Calculations on a neutral Ir vacancy (next to 12 Ir) in Ir7Al [Fm-3m] (32-atom cell) with rev-vdW-DF2 yield a density of electronic states g(E) within roughly 0.4 eV on either side of the Fermi level of 0.790 states/eV per atom.
With rVV10, we obtain for AlB$_{7}$N$_{4}$P$_{4}$ [Cm] a density of electronic states g(E) within roughly 0.4 eV on either side of the Fermi level of 0.077 states/eV per atom.
With rVV10, we obtain for silicon-site antimony (site 3 of 5) in Si$_{5}$C [P2/m] (1 in 20) a density of electronic states g(E) within roughly 0.4 eV on either side of the Fermi level of 0.117 states/eV per atom.
Calculations on manganese-site aluminum in MnTe$_{2}$ [P$\bar{3}$m1] (1 in 9) with rVV10 yield a density of electronic states g(E) within roughly 0.4 eV on either side of the Fermi level of 0.584 states/eV per atom, a spin polarization near the Fermi level of 6.27 %, a net magnetic moment of the simulation cell (spin only) of 24.1 Bohr magnetons and a largest single-site spin moment (m$_{max}$) of 3.279 Bohr magnetons.
Calculations on zirconium-site lutetium (7-fold site) in Zr$_{5}$Te$_{4}$ [I4/m] (1 in 15) with r²SCAN yield a density of electronic states g(E) within roughly 0.4 eV on either side of the Fermi level of 0.654 states/eV per atom.
Calculations on a neutral Ba vacancy in BaSr2Zn [C2/m] (32-atom cell) with r²SCAN yield a density of electronic states g(E) within roughly 0.4 eV on either side of the Fermi level of 1.008 states/eV per atom.
With r²SCAN, we obtain for Au substituting for Ni (next to 2 Ni and 10 Pt) in Pt13Ni3 [Amm2] (1 in 6) a density of electronic states g(E) within roughly 0.4 eV on either side of the Fermi level of 1.135 states/eV per atom, a spin polarization near the Fermi level of -25.03 %, a net magnetic moment of the simulation cell (spin only) of 11.92 Bohr magnetons and a largest single-site spin moment (m$_{max}$) of 1.104 Bohr magnetons.
With HSE06, we obtain for Zr10IrSb5 [C2] a density of electronic states g(E) within roughly 0.4 eV on either side of the Fermi level of 0.565 states/eV per atom.
With r²SCAN, we obtain for lead-site silicon (2-fold site) in Pb$_{3}$Au [I$\bar{4}$2m] (8.33% Si) a density of electronic states g(E) within roughly 0.4 eV on either side of the Fermi level of 0.445 states/eV per atom.
Calculations on Ta3NbRu5Co [Cm] with r²SCAN yield a density of electronic states g(E) within roughly 0.4 eV on either side of the Fermi level of 0.541 states/eV per atom and an excess enthalpy over a mechanical mixture of C2/m Nb$_{4}$Ru$_{5}$Co and C2/m Ta$_{4}$Ru$_{5}$Co of 3.731 meV per atom.
With r²SCAN, we obtain for ordered MoCoGe$_{0.25}$Si$_{0.75}$ [C2] a density of electronic states g(E) within roughly 0.4 eV on either side of the Fermi level of 0.651 states/eV per atom.
Calculations on the neutral argon interstitial in AuRu$_{2}$Y$_{5}$ [Fmmm] (32-atom cell) with r²SCAN yield a density of electronic states g(E) within roughly 0.4 eV on either side of the Fermi level of 0.716 states/eV per atom.
Calculations on Th3P4-type La$_{3}$Te$_{4}$ with r²SCAN yield a density of electronic states g(E) within roughly 0.4 eV on either side of the Fermi level of 0.801 states/eV per atom.
Calculations on Os$_{2}$Ba$_{6}$N$_{6}$O [R$\bar{3}$] with MVS yield a density of electronic states g(E) within roughly 0.4 eV on either side of the Fermi level of 0.287 states/eV per atom, a spin polarization near the Fermi level of 97.49 % and a largest single-site spin moment (m$_{max}$) of 0.824 Bohr magnetons.
Calculations on barium-site potassium (next to 1 Cu and 3 Ga) in Ga$_{2}$CuBa$_{8}$ [C2/m] (12.5% K) with PBEsol yield a density of electronic states g(E) within roughly 0.4 eV on either side of the Fermi level of 1.020 states/eV per atom.
Calculations on Zr$_{6}$Hf$_{2}$CN$_{7}$ [P$\bar{1}$] with PBEsol yield a density of electronic states g(E) within roughly 0.4 eV on either side of the Fermi level of 0.304 states/eV per atom.
Calculations on Co$_{3}$Fe$_{2}$ [I4/mmm] with WC yield a density of electronic states g(E) within roughly 0.4 eV on either side of the Fermi level of 0.908 states/eV per atom, a spin polarization near the Fermi level of -58.36 % and a largest single-site spin moment (m$_{max}$) of 2.585 Bohr magnetons.
Calculations on W$_{3}$NbSe$_{7}$Te [P3m1] with optB86b-vdW yield a density of electronic states g(E) within roughly 0.4 eV on either side of the Fermi level of 0.284 states/eV per atom.
With r²SCAN, we obtain for platinum-site lead (site 3 of 3) in Ni$_{4}$Pt$_{3}$Co [Cm] (1 in 12) a density of electronic states g(E) within roughly 0.4 eV on either side of the Fermi level of 0.945 states/eV per atom, a spin polarization near the Fermi level of -64.36 %, a net magnetic moment of the simulation cell (spin only) of 23.18 Bohr magnetons and a largest single-site spin moment (m$_{max}$) of 2.124 Bohr magnetons.
Calculations on a neutral cobalt vacancy defect (site 2 of 2) in PtCo$_{2}$W [I$\bar{4}$m2] (36-atom cell) with PBEsol yield a density of electronic states g(E) within roughly 0.4 eV on either side of the Fermi level of 0.992 states/eV per atom, a spin polarization near the Fermi level of -30.78 %, a net magnetic moment of the simulation cell (spin only) of 10.97 Bohr magnetons and a largest single-site spin moment (m$_{max}$) of 1.019 Bohr magnetons.
With LAK, we obtain for Al$_{3}$Zr$_{2}$Hf$_{2}$ [Cmmm] a density of electronic states g(E) within roughly 0.4 eV on either side of the Fermi level of 0.481 states/eV per atom.
Calculations on TiNb2Al2 [P4/mbm] with rev-vdW-DF2 yield a density of electronic states g(E) within roughly 0.4 eV on either side of the Fermi level of 0.785 states/eV per atom.
With r2SCAN+rVV10, we obtain for a neutral tellurium vacancy defect (next to 3 Cr and 1 In) in VCr$_{3}$InTe$_{8}$ [R3m] (26-atom cell) a density of electronic states g(E) within roughly 0.4 eV on either side of the Fermi level of 0.379 states/eV per atom, a spin polarization near the Fermi level of 70.24 %, a net magnetic moment of the simulation cell (spin only) of 20.07 Bohr magnetons and a largest single-site spin moment (m$_{max}$) of 3.402 Bohr magnetons.
Calculations on TiNb$_{2}$Ta$_{3}$C$_{6}$ [P$\bar{1}$] with HISS yield a density of electronic states g(E) within roughly 0.4 eV on either side of the Fermi level of 0.258 states/eV per atom.